formula & symmetry & theory & result \\
\hline
Rb$_3$CaAs$_2$O$_8$ & No. 12 & DFT-r2SCAN & Bader partial charge averaged over Rb sites 0.87 e; Bader partial charge averaged over Ca sites 1.66 e; Bader partial charge averaged over As sites 2.78 e; Bader partial charge averaged over O sites -1.23 e \\
PuGaPbO$_5$ & No. 15 & r²SCAN+U & Bader partial charge averaged over Pb sites 1.47 e; Bader partial charge averaged over Ga sites 1.93 e; Bader partial charge averaged over Pu sites 2.66 e; Bader partial charge averaged over O sites -1.21 e \\
Ga$_2$AuMg$_3$YGd$_2$ & No. 38 & DFT-r2SCAN & Bader partial charge averaged over Gd sites 1.35 e; Bader partial charge averaged over Y sites 1.55 e; Bader partial charge averaged over Mg sites 1.38 e; Bader partial charge averaged over Au sites -3.36 e; Bader partial charge averaged over Ga sites -2.51 e \\
CuPd$_3$La$_2$ & No. 25 & DFT-r2SCAN & Bader partial charge averaged over La sites 1.59 e; Bader partial charge averaged over Pd sites -0.93 e; Bader partial charge averaged over Cu sites -0.38 e \\
CsAgPuSeS2 & P21/m & r²SCAN+rVV10 & Bader partial charge averaged over Cs sites 0.81 e; Bader partial charge averaged over Ag sites 0.25 e; Bader partial charge averaged over Pu sites 1.91 e; Bader partial charge averaged over Se sites -0.79 e; Bader partial charge averaged over S sites -1.09 e \\
Ir$_5$Mn & No. 38 & DFT-r2SCAN & Bader partial charge averaged over Mn sites 0.92 e; Bader partial charge averaged over Ir sites -0.18 e \\
FrGeH$_3$ & No. 31 & r²SCAN+rVV10 & Bader partial charge averaged over Fr sites 0.82 e; Bader partial charge averaged over Ge sites 0.51 e; Bader partial charge averaged over H sites -0.44 e \\
HfMgSc$_2$N & No. 123 & DFT-r2SCAN & Bader partial charge averaged over Sc sites 1.17 e; Bader partial charge averaged over Mg sites 0.96 e; Bader partial charge averaged over Hf sites -1.16 e; Bader partial charge averaged over N sites -2.14 e \\
ThReB4 & Cmmm & DFT-r2SCAN & Bader partial charge averaged over Th sites 1.92 e; Bader partial charge averaged over Re sites 0.25 e; Bader partial charge averaged over B sites -0.54 e \\
BaSb$_2$ & No. 7 & r²SCAN+rVV10 & Bader partial charge averaged over Ba sites 1.31 e; Bader partial charge averaged over Sb sites -0.66 e \\
Ni$_4$MgTl$_4$O$_{12}$ & No. 1 & r²SCAN+U & Bader partial charge averaged over Tl sites 1.57 e; Bader partial charge averaged over Mg sites 1.74 e; Bader partial charge averaged over Ni sites 1.36 e; Bader partial charge averaged over O sites -1.12 e \\
CsLaFeZr$_{6}$Cl$_{18}$ & No. 163 & r²SCAN+rVV10 & Bader partial charge averaged over Cs sites 0.92 e; Bader partial charge averaged over La sites 2.14 e; Bader partial charge averaged over Fe sites -2.23 e; Bader partial charge averaged over Zr sites 1.96 e; Bader partial charge averaged over Cl sites -0.70 e \\